formula	symmetry	method	remark	result
tetragonal RuFe₃Si₄	P4/mmm	DFT (r2SCAN)	the magnetic order is undecided	largest local moment 0.36 Bohr magnetons; saturation magnetization 0.00 T; Fermi-level spin polarization magnitude 0.0 %; ferromagnetic stabilization energy relative to the lowest competing magnetic order -1 meV per magnetic atom
tetragonal UON	P4₂/mmc	DFT (r2SCAN)	-	largest local moment 0.98 Bohr magnetons; saturation magnetization 0.31 T; ferromagnetic stabilization energy relative to the lowest competing magnetic order 6 meV per magnetic atom
hexagonal Ag₂EuLi₃	P6/mmm	DFT (PBE)	-	largest local moment 6.86 Bohr magnetons; saturation magnetization 0.67 T; Fermi-level spin polarization magnitude 32 %; ferromagnetic stabilization energy relative to the lowest competing magnetic order 11 meV per magnetic atom
orthorhombic FeGd₂C₂Br	Amm2	r²SCAN+rVV10	-	largest local moment 6.97 Bohr magnetons; saturation magnetization 0.00 T; Fermi-level spin polarization magnitude 0.0 %; ferromagnetic stabilization energy relative to the lowest competing magnetic order -18 meV per magnetic atom